Simulation summary

Task: estimate the r²SCAN result for Mg3RhCu2 [P-3m1].
Answer: unit-cell parameter a 4.387 Å, lattice parameter c 5.396 Å, mass density 5.593 g/cm^3, average nearest-neighbor distance 2.659 Å and minimum distance between any two atoms 2.641 Å

Task: estimate the HSE result for an Al substitutional on Ga (AlGa) in La2Ni3Ga2 [P21/m, monoclinic] (site fraction 1/8).
Answer: N(E) within ~0.4 eV of E_F 0.498 states/eV per atom

Q: What does HSE give for the (11-20) surface of MgHgZn2Te4 [P3m1] (8.8 Å film)?
A: The E_surf is 0.2 J/m2.

Task: estimate the GGA-PBEsol result for the (110) face of Cd2SeTe [I-42d, tetragonal] (film thickness 4.4 Å).
Answer: E_surf 0.3 J/m2